[r2SCAN+rVV10] HfO₂:Ba (3.12 cat%) in the monoclinic P21/c phase with compensating V_O on 1.56% of sites, on a (001) polar-phase template at -1% epitaxial strain, in its own energetically favored orientation, one Hf₃₁BaO₆₃ quasirandom configuration: average Bader charge of Ba = 1.53 e, average Bader charge of Hf = 2.71 e, average Bader charge of O = -1.36 e
[r2SCAN+rVV10] Hf₀.₅Zr₀.₅O₂ (polar orthorhombic Pca2₁) doped with Ba on 3.12% of the cation sublattice and charge-balanced by vacancies on 1.56% of O sites, (111) film, εxx = εyy = 0%, single SQS cell (Zr₁₆Hf₁₅BaO₆₃): average Bader charge of Ba = 1.53 e, average Bader charge of Hf = 2.73 e, average Bader charge of Zr = 2.68 e, average Bader charge of O = -1.35 e